DFT results

compound	symmetry	case	functional	remark	ΔE_f [eV]
In₉Sn₂Bi	P4/mmm	neutral C at an interstitial site (Cᵢ), 24-atom cell, chemical potentials of the pure elements	PBEsol	-	3.1
Si₄C	C2/m	neutral C monovacancy (VC), 30-atom cell, Si-rich growth conditions	SCAN+rVV10	doubtful: it includes the strain energy of another functional's geometry	1.3
Ba₃In₂WO₉	P3̄m1	neutral In antisite on the Ba site (InBa) (site 2 of 2), 45-atom cell, chemical potentials of the pure elements	LDA	doubtful: it includes the strain energy of another functional's geometry	5.3
Zn4STe3	R3m	neutral Zn vacancy (site 4 of 4), 32-atom cell, from the pure elements	PET-MAD-S 1.6 (machine-learned potential)	-	2.6
Hf₃Ti₂C₂N₃	Imm2	neutral C monovacancy (VC) (next to 2 Hf and 4 Ti), 50-atom cell, chemical potentials of the pure elements	PBEsol	-	0.9
Y₂PdAuAl₄	Amm2	neutral Y antisite on the Pd site (YPd), 32-atom cell, chemical potentials of the pure elements	TPSS	doubtful: it includes the strain energy of another functional's geometry	4.0
ScPt₂Sn	P6₃/mmc	neutral native Pt interstitial (Ptᵢ), 32-atom cell, chemical potentials of the pure elements	r²SCAN	-	0.0
Ba₄SrSn₃O₁₂	Im3̄m	neutral Sr antisite on the Ba site (SrBa), 40-atom cell, chemical potentials of the pure elements	HSE06	doubtful: it includes the strain energy of another functional's geometry	0.4
Y₂NiZn₇	P4̄m2	neutral native Zn interstitial (Znᵢ), 30-atom cell, chemical potentials of the pure elements	PBEsol	-	0.5
InAl3As3Sb	R3m	neutral In interstitial, 32-atom cell, from the pure elements	PBEsol	-	2.5
K₈Na₃Tl₁₃	R3̄m	neutral K monovacancy (VK) (12-fold site), 24-atom cell, chemical potentials of the pure elements	r2SCAN+SOC	doubtful: it includes the strain energy of another functional's geometry	0.8
MgCd2Te3	P3m1	neutral Cd vacancy (site 4 of 4), 36-atom cell, from the pure elements	PET-OMat-S (machine-learned potential)	-	2.4
Pb₂CdSSe₂	I4mm	neutral S monovacancy (VS), 30-atom cell, chemical potentials of the pure elements	r²SCAN	-	2.4
TaPtSSe₃	P3m1	neutral Se monovacancy (VSe) (site 3 of 3), 24-atom cell, chemical potentials of the pure elements	OFR2	doubtful: it includes the strain energy of another functional's geometry	1.8
SrPdRhGe₂	P4/nmm	neutral Ge antisite on the Rh site (GeRh), 30-atom cell, chemical potentials of the pure elements	SG4	doubtful: it includes the strain energy of another functional's geometry	1.3
Be₄B	P4/nmm	neutral B monovacancy (VB), 40-atom cell, B-rich growth conditions	LDA	-	2.3
Ca₂Pt₃PdSi₄	C222	neutral Pd antisite on the Ca site (PdCa), 30-atom cell, chemical potentials of the pure elements	r²SCAN	doubtful	2.8
RuCu₃Al₆	P3m1	neutral Al monovacancy (VAl) (site 3 of 6), 30-atom cell, chemical potentials of the pure elements	r²SCAN	-	3.0
Ga₆N₃P₂As	Pm	neutral P monovacancy (VP) (site 1 of 2), 24-atom cell, chemical potentials of the pure elements	HSE06	doubtful: it includes the strain energy of another functional's geometry	2.7
Ba₃OS₂	P3̄m1	neutral S monovacancy (VS), 24-atom cell, chemical potentials of the pure elements	MACE-MPA-0 (machine-learned potential)	-	3.9
HfV₆P₄	P6̄m2	neutral Hf antisite on the vanadium site (Hf_V) (4-fold site), 33-atom cell, chemical potentials of the pure elements	BLYP	doubtful: it includes the strain energy of another functional's geometry	1.6
Pd₃Cu₃Sn₂	Pmm2	neutral Cu antisite on the Pd site (CuPd) (site 2 of 2), 32-atom cell, chemical potentials of the pure elements	r²SCAN	-	0.7
CrFe₂Ni₉	P4/mmm	neutral Ni monovacancy (VNi) (site 3 of 4), 48-atom cell, chemical potentials of the pure elements	r²SCAN	-	1.9
Zr₂Ge	P31m	neutral Ge monovacancy (VGe) (site 1 of 2), 27-atom cell, Ge-rich growth conditions	PET-OMat-S (machine-learned potential)	-	2.8